First-principles data

crystal & space group & system & method & result \\
\hline
Cu$_3$Ni$_2$ (10$\bar{1}$1) & #166 & slab thickness = 4.3 Å & PET-OMat-S (machine-learned potential) & surface energy 2.01 J/m² \\
InScN$_2$ & #59 & - & HSE & theoretical band gap 3.02 eV \\
Hf$_4$CN (010) & #65 & slab thickness = 15.2 Å & GGA-PBE & mean distance to the nearest neighbour 2.241 Å; distance between the film's outermost nuclei 14.30 Å; shortest distance between two atoms 2.198 Å \\
PdPtFe$_2$ (110) & #47 & slab thickness = 6.5 Å & LDA & work function 5.14 eV \\
Ga$_2$NP & #156 & - & PET-OMAD-S (machine-learned potential) & energy of formation -0.25 eV per atom \\
Ta$_2$ScYO$_8$ & #3 & - & LDA & theoretical widest gap near the Fermi level 4.000 eV; theoretical gap between filled and empty levels 4.000 eV \\
GaInAsSb (11$\bar{2}$0) & #160 & slab thickness = 8.8 Å & GGA-PBE & theoretical smallest direct gap 0.797 eV \\
monoclinic Ga$_2$S$_3$ (010) & - & slab thickness = 6.3 Å & PET-OMAD-S (machine-learned potential) & surface energy 0.45 J/m² \\